Computed values

At the hybrid DFT (HSE06) level, ordered Sr0.5Ca0.5N2 (space group C2, No. 5) (+1% axial strain in the [010] direction) shows a theoretical band-gap energy of 0.0 eV.